Calculated properties

* MgGa2TeSe6 (space group C2/c): r2SCAN+rVV10 mean Bader charge (Mg) 1.67 e, mean Bader charge (Ga) 1.09 e, mean Bader charge (Te) 0.93 e, mean Bader charge (Se) -0.80 e